Calculations on MnFe6PtN2 [Fm-3m] with DFT (r2SCAN) yield a V/N of 11.3 Å^3/atom.
Calculations on AlOF [I4/mmm] with DFT (r2SCAN) yield a V/N of 10.0 Å^3/atom.